r2SCAN predicts that CdBe4Po4Te (I-4, No. 82) has a shear modulus of 28 GPa and a Young's modulus of 71 GPa.
r2SCAN+rVV10 predicts that BaRb2O2 (R-3m, No. 166) has a shear modulus of 9 GPa and a Young's modulus of 23 GPa.
r2SCAN gives Nb2NiSrBa2O9 (P-3m1, No. 164) a shear modulus of 85 GPa and a Young's modulus of 215 GPa.
r2SCAN predicts that Al3Ga4Zn3Ge3N13 (C222_1, No. 20) has a shear modulus of 112 GPa and a Young's modulus of 283 GPa.
r2SCAN predicts that Hf3Y2CaTe3 (I4/mmm, No. 139) has a shear modulus of 35 GPa and a Young's modulus of 90 GPa.
r2SCAN+U predicts that Ni12Mg11CuO24 (P-1, No. 2) has a shear modulus of 108 GPa and a Young's modulus of 272 GPa.
r2SCAN gives Ti13Sc3C14 (Pm-3m, No. 221) a shear modulus of 153 GPa and a Young's modulus of 372 GPa.
r2SCAN predicts that PdTa2 (P4/nmm, No. 129) has a shear modulus of 72 GPa and a Young's modulus of 193 GPa.
r2SCAN+U predicts that Cu31LaO48 (R3, No. 146) has a shear modulus of 90 GPa and a Young's modulus of 233 GPa.
r2SCAN gives MoO3 (Fdd2) a shear modulus of 22 GPa and a Young's modulus of 54 GPa.
r2SCAN gives V2Al6ScBe2CsO18 (R-3m, No. 166) a shear modulus of 49 GPa and a Young's modulus of 116 GPa.
r2SCAN gives Hf6BaN9 (P-31m, No. 162) a shear modulus of 56 GPa and a Young's modulus of 145 GPa.